Computed values

We ran r2SCAN molecular dynamics on the recoil ejection of F from the surface of pristine Al(111) after an uptake of 1.2 F atoms nm⁻² (T = 0 K, cell area A = 0.83 nm², outward recoil ⊥ surface, outermost F bound to 1 surface Al) (remark: not checked against measurements; the fragment may still share charge with the slab where its flight was stopped) and found that its outward kinetic energy left to the F once it has escaped (estimated after a recoil of 6.61 eV) is 0.45 eV.